First-principles data

GaN, cadmium at the gallium position next to arsenic at the nitrogen position, charge 0, spin 1/2, about Cs symmetry, nucleus: Cd with 3 N at 2.12 to 2.13 Å and 1 As at 2.47 Å, part of the defect, 2.47 Å from the atom with the most spin by HSE06 (remark: the isotropic part lacks core polarization) → principal component of the ¹¹¹Cd A tensor smallest in absolute value 110 MHz, second-largest-magnitude principal value of the ¹¹¹Cd hyperfine tensor 338 MHz, ¹¹¹Cd principal hyperfine coupling of largest magnitude 338 MHz
diffusion of subsurface N toward the Si-terminated ZrSi₂(021) surface, axes c < a < b, 1.6 N atoms/nm², from its most stable site 2.58 to 5.16 Å deep to that up to 2.58 Å deep by RPBE on rescaled rev-vdW-DF2 geometries (remark: not checked against measurements; not the effective barrier, as the route passes a lower minimum that would trap the atom) → transition-state energy relative to the initial state, excluding zero-point energy 0.47 eV
gaseous Zn(OSiH3), name: (siloxo)zinc by binary-encounter-Bethe (BEB) theory on G0W0 levels//ωB97X-D3(BJ) (remark: this method missed its lab check) → σ_max (total electron-impact ionization) 8.91 Å²
amorphous In-Zn-O with In:Zn = 2:1, O atom (bonded to 1 In and 3 Zn; 3.52 Å from the defect) at an O vacancy with one H 3.7 Å away (charge -1; as H on metal; the missing O was bonded to 1 In and 2 Zn; the metals nearest to the vacant site are Zn at 1.7 Å, In at 1.8 Å, Zn at 1.8 Å, Zn at 3.0 Å and In at 3.4 Å) by HSE06 on r2SCAN geometries (remark: such values missed their lab check; a learned potential made the glass; it may ionize in a larger cell; metals trap two of the electrons, and in HSE06 such forms are almost never as stable as charge +1) → oxygen-17 quadrupolar coupling C_Q -2.84 MHz
perovskite BaTiO₃ with 1 La and 1 Li both substituting for Ba per 8 formula units, minimum-energy configuration among those examined, no residual stress, sp. gr. P4mm by PBEsol (remark: not checked against measurements) → min. optical phonon freq. at Γ (40 atoms/cell, no NAC) 38 1/cm, highest optic-mode wavenumber at the Brillouin-zone centre (cell of 40 atoms, LO–TO splitting omitted) 787 1/cm
substitutional zirconium on an tantalum site in a-Ta₄N, site-averaged by r2SCAN (remark: not checked against measurements; a learned potential made the glass) → E_f of the substitutional defect relative to bulk Zr and bulk Ta 0.07 eV
ferroelectric orthorhombic HfO₂, magnesium at the hafnium position next to magnesium at the hafnium position, ground-state structure at each charge state q by HSE06 (remark: not checked against measurements) → relaxation volume in charge state -2 with the Fermi level at the valence band maximum 4.6 Å^3, relaxation volume in charge state -2 with the Fermi level at the conduction band minimum 1.8 Å^3, biaxial strain coefficient of the formation energy ((001) plane, tensile strain positive) in charge state -2, Fermi energy at the valence-band maximum 6 meV/%, formation energy change per unit tensile strain under [100] uniaxial stress, q = -2, E_F at the valence band maximum 71 meV/%
amorphous indium gallium zinc oxide with an atomic ratio of In:Ga:Zn = 1:4:1, O atom (bonded to 2 Ga and 1 Zn; 3.82 Å from the defect) at an O vacancy (charge +2; the missing O was bonded to 2 Ga and 1 Zn; nearest metals Ga at 2.1 Å, Ga at 2.4 Å, Ga at 2.8 Å, Ga at 3.0 Å and Zn at 3.2 Å) by r2SCAN (remark: not checked against measurements; a learned potential made the glass; without the cell's charged background, about 0.2 eV higher per unit of positive charge; with the core hole its sign may differ) → initial-state ΔBE(O 1s) vs. the O mean in the defect-free film 0.14 eV, initial-state O 1s core-level binding energy shift relative to the same atom in the defect-free structure 0.05 eV
gaseous Co(EtCp)(OH), name: (ethylcyclopentadienyl)(hydroxo)cobalt by G0W0@ωB97X-D3(BJ)//ωB97X-D3(BJ) (remark: not checked against measurements) → IE of occupied level 1, numbered from the top with degenerate levels merged 8.1 eV, IE of occupied level 2, numbered from the top with degenerate levels merged 8.3 eV, IE of occupied level 3, numbered from the top with degenerate levels merged 8.9 eV, IE of occupied level 4, numbered from the top with degenerate levels merged 9.0 eV, IE of occupied level 5, numbered from the top with degenerate levels merged 9.2 eV, IE of occupied level 6, numbered from the top with degenerate levels merged 10.0 eV
clean Ta(110), ordered monolayer of the sulfonic acid C12H26O3S (R-SO3H → RSO3* + ½ H2, R = dodecyl), grafting density 4.35 molecules/nm², 1 per simulation cell by rev-vdW-DF2 (remark: this kind of calculation missed its lab check; such tilts were far too large) → tail tilt angle θ from the surface normal 36 degrees
A-type La₂O₃, titanium at the lanthanum position, charge 0, spin 1/2, about Cs symmetry, nucleus: O with 1 Ti at 1.91 Å and 3 La at 2.50 to 2.58 Å, 1.91 Å from the atom with the most spin, mean of 2 alike by HSE06 → p-projected spin magnetization within the atom's PAW sphere -0.011 electrons
reaction Co(CO)4(g) + SiHCl3(g) + H2(g) → CoSi(s) + 4 CO(g) + 3 HCl(g) by optB88-vdW//rev-vdW-DF2 (remark: this method missed its lab check, putting depositions too far uphill) → reaction energy (electronic) 3.65 eV, thermodynamic driving force as ΔG of reaction at 200 °C, each gas at 1 bar 0.93 eV, thermodynamic driving force as ΔG of reaction at 300 °C, each gas at 1 bar 0.41 eV, thermodynamic driving force as ΔG of reaction at 400 °C, each gas at 1 bar -0.11 eV
Ge, substitutional iron impurity, at the measured lattice, charge -2, spin 2, about D2d symmetry, nucleus: Ge with 4 Ge at 2.44 to 2.45 Å, 7.99 Å from the atom with the most spin, mean of 4 alike by r2SCAN on HSE06 geometries → net unpaired spin inside the atomic Voronoi polyhedron 0.005 electrons
amorphous In-Zn-O with In:Zn = 1:1, O atom (bonded to 2 In and 2 Zn; 2.62 Å from the defect) at an O vacancy with one H 3.4 Å away (charge -1; as H on metal; the missing O was bonded to 3 In and 1 Zn; the metals nearest to the vacant site are Zn at 1.6 Å, In at 1.9 Å, In at 1.9 Å, In at 2.8 Å and In at 3.4 Å) by r2SCAN (remark: such values missed their lab check; a learned potential made the glass; it may ionize in a larger cell; metals trap two of the electrons, and in HSE06 such forms are almost never as stable as charge +1) → oxygen-17 quadrupolar coupling C_Q 2.04 MHz, EFG asymmetry parameter η 0.84
amorphous indium gallium zinc oxide with an atomic ratio of In:Ga:Zn = 2:1:1, O atom (bonded to 2 In and 1 Zn at 1.96 to 2.10 Å), pristine, quenched model 8 by HSE06 on r2SCAN geometries (remark: such values missed their lab check; a learned potential made the glass) → oxygen-17 quadrupolar coupling C_Q 6.03 MHz
amorphous In-Ga-Zn oxide (In:Ga:Zn = 4:2:3), O atom (bonded to 2 In, 1 Ga and 1 Zn; 3.97 Å from the defect) at interstitial H (charge -1; as a hydroxyl; nearest metals Zn at 2.4 Å, In at 2.7 Å, In at 2.8 Å, In at 2.8 Å and Ga at 3.4 Å) by r2SCAN (remark: such values missed their lab check; a learned potential made the glass; it may ionize in a larger cell; metals trap two of the electrons, and in HSE06 such forms are almost never as stable as charge +1; includes a lasting rearrangement of the glass) → oxygen-17 quadrupolar coupling C_Q -3.28 MHz, EFG asymmetry parameter η 0.16
rutile GeO2 (P42/mnm), Ag on Ge's site, charge 0, spin 1/2, about D2h symmetry by r2SCAN on HSE06 geometries → integrated spin density summed over all Ag sites 0.41 electrons, integrated spin density summed over all Ge sites 0.01 electrons, integrated spin density summed over all O sites 0.58 electrons
InGaZnO₄ with an amorphous structure, metal atom (of those within 4 Å) whose 1s level changes most at interstitial H (charge +1) by r2SCAN ΔSCF (remark: not checked against measurements; a learned potential made the glass; without the cell's charged background, about 0.2 eV higher per unit of positive charge; some sites aren't minima in HSE06; some sites include a lasting rearrangement of the glass) → Zn 2p binding energy minus its mean value in the defect-free film (averaged over 27 Zn sites) 0.14 eV, ΔE_B(Zn 2p) relative to the Zn average in the defect-free film (minimum of 27 Zn sites) -0.43 eV, Zn 2p BE shift vs. the defect-free film's Zn mean (highest of 27 sites occupied by Zn) 0.67 eV, avg. ΔBE(Zn 2p) (9 sites bonded to 5 O, vs. mean Zn BE of the defect-free film) 0.06 eV
isolated V adatom on θ-TaN (0001) whose next N sites are all taken by NH by r2SCAN+rVV10 (remark: this method missed its lab check on barriers; the program warned about an electronic state; the slab's magnetism may be an artefact; an idealized termination) → activation energy for adatom hopping along the easiest direction 1.454 eV
corundum (Al₂O₃), zirconium at the aluminum position next to lanthanum at the aluminum position, charge -1, spin 1, about C1 symmetry, nucleus: O with 2 Al at 1.72 to 1.80 Å, 1 Zr at 2.13 Å and 1 La at 2.16 Å, 2.13 Å from the atom with the most spin by HSE06 → ¹⁷O principal hyperfine coupling constant (smallest in magnitude) 0.73 MHz, oxygen-17 hyperfine interaction tensor eigenvalue with the middle absolute value 2.45 MHz, ¹⁷O principal hyperfine coupling constant (largest in magnitude) 5.41 MHz, core contribution to the ¹⁷O Fermi contact term 0.06 MHz
amorphous In-Ga oxide (In:Ga = 1:5), H atom (neighbours Ga at 1.66 Å (which has 4 O), Ga at 1.99 Å (4 O); nearest O at 2.37 and 2.43 Å) at an O vacancy holding one H (charge 0; as H on metal; the missing O was bonded to 4 Ga; nearest metals Ga at 1.9 Å, Ga at 2.1 Å, Ga at 2.5 Å, Ga at 2.5 Å and Ga at 2.6 Å) by r2SCAN (remark: not checked against measurements; a learned potential made the glass; it may ionize in a larger cell; this form is never the stable one in HSE06) → isotropic hyperfine constant A_iso of ¹H 100 MHz, principal value of A(¹H) with the smallest magnitude 97.0 MHz, ¹H hyperfine interaction along the principal axis of second-strongest coupling 98.0 MHz, ¹H A-tensor principal value (largest by absolute value) 106 MHz
wurtzite AlN (P63mc), O on N's site next to Zr on Al's site, charge -1, spin 1/2, about Cs symmetry, nucleus: Al with 4 N at 1.87 to 1.89 Å, 2.95 Å from the atom with the most spin, mean of 2 alike by DD-PBE0 on HSE06 geometries (remark: the isotropic part lacks core polarization) → ²⁷Al Fermi contact coupling A_iso 6.57 MHz, ²⁷Al anisotropic hyperfine constant b (A∥ = a + 2b) 0.99 MHz
gaseous IrH(CH3)Cl(CO)2 by ωB97X-D3(BJ) → electric dipole moment 3.36 D
RhSi (Pnma), Nb migration by the vacancy mechanism, on Rh's site, paired with a vacancy of Rh, axes b < a < c by r2SCAN → niobium Bader net charge in the minimum-energy state 1.12 e, magnetic moment of Nb in the lowest-energy state 0 μB, relaxation volume in the lowest-energy state 2.3 Å^3, shortest Nb–Si interatomic distance in the most stable configuration 2.50 Å, shortest Nb–Rh interatomic distance in the most stable configuration 2.68 Å